According to r2SCAN, tetragonal Au2Sn (I4/mmm) has a plasma frequency of 7.44 eV, a rms Fermi velocity of 12.2 ×10⁵ m/s, a resistivity times mean free path of 11.3 ×10⁻¹⁶ Ω m², a lowest plasma frequency of 6.30 eV, a highest plasma frequency of 7.94 eV and a resistivity times mean free path along best axis of 10.2 ×10⁻¹⁶ Ω m².
At the r2SCAN level, tetragonal CaY3Zn4 (P4/mmm) shows a plasma frequency of 3.83 eV, a rms Fermi velocity of 4.83 ×10⁵ m/s, a resistivity times mean free path of 17.0 ×10⁻¹⁶ Ω m², a lowest plasma frequency of 3.60 eV, a highest plasma frequency of 4.27 eV and a resistivity times mean free path along best axis of 14.3 ×10⁻¹⁶ Ω m².